First-principles data

Q: What does PBE0-D3(BJ)//ωB97X-D3(BJ) give for the gas-phase reaction CH3C(O)OH + SiH(NH2)3 → H2 + Si(NH2)3(OC(O)(CH3)) (second reactant: a molecular model of a hydride on nitride; surface modeled: silicon nitride) (remark: not checked against measurements)?
A: The activation enthalpy at 298 K relative to the separated reactants on the singlet surface is 61.2 kJ/mol.

Q: What does r2SCAN-D4//ωB97X-D3(BJ) give for the gas-phase reaction MoF6 + Si(NH2)4 → Mo(NH2)F5 + SiF(NH2)3 (second reactant: a molecular model of an amino group; surface modeled: silicon nitride) (remark: not checked against measurements)?
A: The activation enthalpy at 298 K relative to the separated reactants on the singlet surface is 14.3 kJ/mol.